AlCoSc₂O₆ (R3, rhombohedral) by SevenNet-l3i5 (machine-learned potential) (remark: without LO-TO splitting) -> highest zone-center phonon 614 cm⁻¹
NiPtFeSi₃ (Pmm2, orthorhombic) by PET-OMat-S (machine-learned potential) (remark: without LO-TO splitting) -> highest zone-center phonon 382 cm⁻¹
Pd₄Pt₃Fe₈Mn (P4mm, tetragonal) by MACE-MPA-0 (machine-learned potential) (remark: without LO-TO splitting) -> highest zone-center phonon 232 cm⁻¹
NbLu₂NaO₆ (P2₁/c, monoclinic) by MACE-MPA-0 (machine-learned potential) (remark: without LO-TO splitting) -> highest zone-center phonon 717 cm⁻¹